A neutral missing selenium atom (VSe) (next to 2 Sb and 1 Sc) in a sheet of ScSbSe2Te (30-site supercell) was studied in LDA (remark: doubtful), where its electron affinity χ equals 4.43 eV.

Within HSE06, the (1 0 0) facet of orthorhombic In3AsSSe2 (space group Pmn21, No. 31) (thickness t = 6.2 Å) is found to have an electron affinity χ of 4.22 eV.

A 2D form of monoclinic LuSbI6 (space group C2, No. 5) (layer count 3) was studied in SCAN+rVV10, where its electron affinity χ equals 3.63 eV.

The (0 0 1) facet of tetragonal AlSb (space group P42/mnm, No. 136) (thickness t = 10.9 Å) was studied in HSE06, where its electron affinity χ equals 3.97 eV. In experiments on AlSb (zincblende, F-43m), the electron affinity is 3.6 eV (300 K).

Within N12-SX, the (0 1 0) facet of monoclinic Al3InP3As (space group Cm, No. 8) (thickness t = 7.9 Å) is found to have an electron affinity χ of 3.88 eV.

Within PBEsol, the (0 1 0) facet of monoclinic Cd4MgSeTe4 (space group Cm, No. 8) (thickness t = 6.8 Å) is found to have an electron affinity χ of 3.76 eV.

The (0 1 0) facet of monoclinic V2Sc2O7 (space group C2/m, No. 12) (thickness t = 4.4 Å) was studied in r²SCAN, where its electron affinity χ equals 2.69 eV.

The (11-20) facet of hexagonal AuSrAs (space group P-6m2, No. 187) (thickness t = 4.4 Å) was studied in PBEsol, where its electron affinity χ equals 3.06 eV.

Within N12-SX, the (1 0 0) facet of tetragonal CuSrSeF (space group P4/nmm, No. 129) (thickness t = 6.0 Å) is found to have an electron affinity χ of 1.95 eV.

The (100) surface of HoVO4 (space group I41/amd) (3.6 Å film) was studied in PBEsol+U+SOC, where its electron affinity χ equals 3.53 eV.

Within PBEsol, the (11-20) facet of trigonal CoIrLaO6 (space group P312, No. 149) (thickness t = 5.0 Å) (remark: doubtful) is found to have an electron affinity χ of 5.35 eV.

The (11-20) facet of rhombohedral AgSr2O2Br (space group R-3m, No. 166) (thickness t = 8.0 Å) was studied in HSE12s, where its electron affinity χ equals 1.50 eV.